Calculated properties

Calculations on the (100) face of GaZnNb [#129] (7.3 Å film) with r²SCAN yield an E_surf of 2.04 J m-2.